Computed values

G0W0 from r2SCAN (with r2SCAN's spin-orbit coupling added) predicts that tetragonal AgInTe2 (silver indium telluride) (I-42d) has a minimum vertical band gap from one-shot GW with spin-orbit coupling of 0.82 eV and a calculated difference between the direct and fundamental band gaps (G0W0+SOC) of 0.00 eV.

G0W0 from r2SCAN (with r2SCAN's spin-orbit coupling added) gives monoclinic MgGa2SnN4 (Pc) a minimum vertical band gap from one-shot GW with spin-orbit coupling of 2.82 eV and a calculated difference between the direct and fundamental band gaps (G0W0+SOC) of 0.00 eV.

G0W0 from r2SCAN (with r2SCAN's spin-orbit coupling added) predicts that monoclinic InAsS3 (Cm) has a minimum vertical band gap from one-shot GW with spin-orbit coupling of 2.04 eV and a calculated difference between the direct and fundamental band gaps (G0W0+SOC) of 0.48 eV.

G0W0 from r2SCAN (with r2SCAN's spin-orbit coupling added) gives monoclinic Ag2HgSnSe2S2 (C2) a minimum vertical band gap from one-shot GW with spin-orbit coupling of 0.51 eV and a calculated difference between the direct and fundamental band gaps (G0W0+SOC) of 0.00 eV.

G0W0 from r2SCAN (with r2SCAN's spin-orbit coupling added) gives tetragonal CdGaAlTe4 (I-4) a minimum vertical band gap from one-shot GW with spin-orbit coupling of 2.13 eV and a calculated difference between the direct and fundamental band gaps (G0W0+SOC) of 0.00 eV.

G0W0 from r2SCAN (with r2SCAN's spin-orbit coupling added) predicts that rhombohedral germanium selenide (R3m) has a minimum vertical band gap from one-shot GW with spin-orbit coupling of 0.76 eV and a calculated difference between the direct and fundamental band gaps (G0W0+SOC) of 0.13 eV.

G0W0 from r2SCAN (with r2SCAN's spin-orbit coupling added) gives monoclinic PbY2F8 (C2/m) a minimum vertical band gap from one-shot GW with spin-orbit coupling of 8.59 eV and a calculated difference between the direct and fundamental band gaps (G0W0+SOC) of 0.16 eV.

G0W0 from r2SCAN (with r2SCAN's spin-orbit coupling added) gives monoclinic SbPO4 (antimony phosphate) (P21/m) a minimum vertical band gap from one-shot GW with spin-orbit coupling of 7.00 eV and a calculated difference between the direct and fundamental band gaps (G0W0+SOC) of 0.38 eV.

G0W0 from r2SCAN (with r2SCAN's spin-orbit coupling added) gives monoclinic Mg2Cd2TeSe3 (C2) a minimum vertical band gap from one-shot GW with spin-orbit coupling of 2.79 eV and a calculated difference between the direct and fundamental band gaps (G0W0+SOC) of 0.00 eV.

G0W0 from r2SCAN (with r2SCAN's spin-orbit coupling added) predicts that tetragonal KCdAs (P4/nmm) has a minimum vertical band gap from one-shot GW with spin-orbit coupling of 0.94 eV and a calculated difference between the direct and fundamental band gaps (G0W0+SOC) of 0.00 eV.

G0W0 from r2SCAN (with r2SCAN's spin-orbit coupling added) gives monoclinic Sb2C4O5F12 (C2/c) a minimum vertical band gap from one-shot GW with spin-orbit coupling of 8.50 eV and a calculated difference between the direct and fundamental band gaps (G0W0+SOC) of 0.05 eV.

G0W0 from r2SCAN (with r2SCAN's spin-orbit coupling added) gives monoclinic CdAsP (C2) a minimum vertical band gap from one-shot GW with spin-orbit coupling of 1.83 eV and a calculated difference between the direct and fundamental band gaps (G0W0+SOC) of 0.58 eV.

G0W0 from r2SCAN (with r2SCAN's spin-orbit coupling added) predicts that tetragonal MgCdSn2As4 (I-4) has a minimum vertical band gap from one-shot GW with spin-orbit coupling of 0.82 eV and a calculated difference between the direct and fundamental band gaps (G0W0+SOC) of 0.00 eV.

G0W0 from r2SCAN (with r2SCAN's spin-orbit coupling added) gives MgZrO3 (R3c) a minimum vertical band gap from one-shot GW with spin-orbit coupling of 7.28 eV and a calculated difference between the direct and fundamental band gaps (G0W0+SOC) of 0.02 eV.

G0W0 from r2SCAN (with r2SCAN's spin-orbit coupling added) gives monoclinic SrNb2O6 (strontium metaniobate) (C2/c) a minimum vertical band gap from one-shot GW with spin-orbit coupling of 5.05 eV and a calculated difference between the direct and fundamental band gaps (G0W0+SOC) of 0.07 eV.

G0W0 from r2SCAN (with r2SCAN's spin-orbit coupling added) gives monoclinic Cd2Zn2TeSe3 (C2) a minimum vertical band gap from one-shot GW with spin-orbit coupling of 1.84 eV and a calculated difference between the direct and fundamental band gaps (G0W0+SOC) of 0.00 eV.

G0W0 from r2SCAN (with r2SCAN's spin-orbit coupling added) predicts that monoclinic RuAsSe (P21/c) has a minimum vertical band gap from one-shot GW with spin-orbit coupling of 1.28 eV and a calculated difference between the direct and fundamental band gaps (G0W0+SOC) of 0.31 eV.

G0W0 from r2SCAN (with r2SCAN's spin-orbit coupling added) gives monoclinic KYBeF6 (P21/m) a minimum vertical band gap from one-shot GW with spin-orbit coupling of 12.44 eV and a calculated difference between the direct and fundamental band gaps (G0W0+SOC) of 0.06 eV.

G0W0 from r2SCAN (with r2SCAN's spin-orbit coupling added) predicts that orthorhombic KNaTe (Pnma) has a minimum vertical band gap from one-shot GW with spin-orbit coupling of 3.71 eV and a calculated difference between the direct and fundamental band gaps (G0W0+SOC) of 0.00 eV.

G0W0 from r2SCAN (with r2SCAN's spin-orbit coupling added) gives YScO3 (Ibca) a minimum vertical band gap from one-shot GW with spin-orbit coupling of 6.26 eV and a calculated difference between the direct and fundamental band gaps (G0W0+SOC) of 0.03 eV.

G0W0 from r2SCAN (with r2SCAN's spin-orbit coupling added) predicts that monoclinic ZrO2 (P21/c) has a minimum vertical band gap from one-shot GW with spin-orbit coupling of 5.62 eV and a calculated difference between the direct and fundamental band gaps (G0W0+SOC) of 0.05 eV.

G0W0 from r2SCAN (with r2SCAN's spin-orbit coupling added) gives orthorhombic Mg5Se4S (Immm) a minimum vertical band gap from one-shot GW with spin-orbit coupling of 3.63 eV and a calculated difference between the direct and fundamental band gaps (G0W0+SOC) of 0.06 eV.

G0W0 from r2SCAN (with r2SCAN's spin-orbit coupling added) predicts that GeSi7 (P-43m) has a minimum vertical band gap from one-shot GW with spin-orbit coupling of 1.08 eV and a calculated difference between the direct and fundamental band gaps (G0W0+SOC) of 0.00 eV.

G0W0 from r2SCAN (with r2SCAN's spin-orbit coupling added) gives monoclinic K5SnAs3 (P21/c) a minimum vertical band gap from one-shot GW with spin-orbit coupling of 1.59 eV and a calculated difference between the direct and fundamental band gaps (G0W0+SOC) of 0.00 eV.